Simulation summary

compound	space group	system	theory	remark	electron affinity [eV]
WMoS3Se	-	sheet	DFT-HSE06	doubtful	3.7
ZnVO3(001) slab	P-1	film thickness 5.0 Å	DFT-HSE06	-	3.6
cadmium diarsenide(001) slab	P41212	film thickness 5.1 Å	WC	-	3.4
Ca2MgO3	Immm	(100) surface, 9.7 Å film	HSE03	-	1.5